Simulation summary

1. free-standing ZrO2 slab (parent phase: polar orthorhombic Pca21, orientation: (100), cation layers: 6), polarization axis c, 1×2 in-plane supercell, no surface passivation, 1 Zr replaced by Be plus 1 O vacancy per 51 Å², substitution one cation layer below the outermost: LDA on r2SCAN+rVV10 geometries (remark: not checked against measurements) incorporation energy per Be dopant from wurtzite BeO, with monoclinic ZrO2 as by-product 1.374 eV per Be, change in the vacuum level difference across the slab relative to the undoped slab (surface closer to the dopants minus surface farther away) 0.22 eV